With AK13, we obtain for Au2 S4 Sn1 Zn1 [I4̄2m] a median energy of optical excitations of 3.884 eV.
With mBJ, we obtain for ZrNaPO$_5$ [C2/c, #15] (+3.6% biaxial strain parallel to (001)) a median energy of optical excitations of 11.48 eV.
Calculations on Pb$_2$TiCaO$_6$ [F$\bar{4}$3m, #216] with r²SCAN yield a median energy of optical excitations of 6.027 eV.
With rVV10, we obtain for CO2 [R-3m] (at 1.5 GPa) a median energy of optical excitations of 9.038 eV.
Calculations on Zr$_4$Sr$_4$O$_{11}$ [Amm2, #38] with r²SCAN yield a median energy of optical excitations of 6.278 eV.
Calculations on copper aluminum diselenide [P6$_3$/mmc, #194] with r²SCAN yield a median energy of optical excitations of 5.557 eV.
Calculations on double perovskite Sr2AlTaO6 [Fm-3m] (-2% uniaxial strain along [110]) with TASK yield a median energy of optical excitations of 11.28 eV.
Calculations on Sb2O3 [C2/m] with rev-vdW-DF2 yield a median energy of optical excitations of 4.809 eV.